With r²SCAN+rVV10//rev-vdW-DF2, we obtain for the reaction Ru(CH3C(CH)CHC(CH2)CH3)(EtCp)* → Ru(EtCp)* + CH3C(CH)CHC(CH2)CH3* on Ru(10-15) (remark: this method puts whole depositions too far uphill) a reaction energy with each species adsorbed separately of -0.86 eV.
With HSE06-D3(BJ)//r²SCAN+rVV10, we obtain for the reaction O-H* + Ru(EtCp)2 → O-Ru(EtCp)* + EtCpH (Ru(EtCp)2 = bis(ethylcyclopentadienyl)ruthenium) at a full inhibitor layer of bis(dimethylamino)dimethylsilane (bound by SiMe2(NMe2)2 + H* → SiC4H12N* + C2H7N; 0.7 per nm²) on methylated amorphous SiO2 with 2.8 Si-CH3/nm² and 1.4 OH/nm² (model of SiOCH) (1.45 nm² cell) (remark: not checked against measurements; one patch of a glass that a learned potential made; the slab may have a lower form) a ΔE_rxn (separated reactants → adsorbed products) of 1.10 eV and a ΔEr for non-interacting reactants going to non-interacting products of 2.40 eV.
With r²SCAN+rVV10, we obtain for the reaction CCTBA → CO* + C11H10Co2O5* (dissociative adsorption) on pristine α-Al2O3(0001) (1.37 nm² cell) (remark: not checked against measurements) a product energy referenced to the separated reactants of -0.22 eV and a reaction energy for the lowest-energy site found, from separated reactants to product of -0.76 eV.
With optB88-vdW//rev-vdW-DF2, we obtain for the reaction Mo(Cp)* → Mo* + (Cp)* on Mo(111) (remark: this method puts whole depositions too far uphill) a reaction energy with each species adsorbed separately of 0.47 eV.
With r²SCAN+rVV10//rev-vdW-DF2, we obtain for the reaction CH2NH* → CHNH* + H* on Al/Ni-terminated NiAl(110) (remark: not checked against measurements) a reaction energy with each species adsorbed separately of -0.24 eV.
Calculations on the reaction SiH2N(CH3)2* → N(CH3)2* + SiH2* on Ru/Si-terminated CsCl-type RuSi(110) with RPBE//rev-vdW-DF2 (remark: not checked against measurements) yield a reaction energy with each species adsorbed separately of 1.01 eV.
With r²SCAN+rVV10, we obtain for the reaction LaCp3 → C15H14La* + H* (by C-H scission; LaCp3 = tris(cyclopentadienyl)lanthanum) on bare W(110) (1.13 nm² cell) (remark: not checked against measurements) a reaction energy before product desorption, relative to the separated reactants, with the surface annealed of -4.76 eV.
With RPBE//rev-vdW-DF2, we obtain for the reaction Ta(N(CH3)2)2(NH2)* → Ta(HN(CH3)2)(N(CH3)2)(NH)* on N-terminated ε-TaN(10-11) (remark: this method puts whole depositions too far uphill) a reaction energy with each species adsorbed separately of 0.13 eV.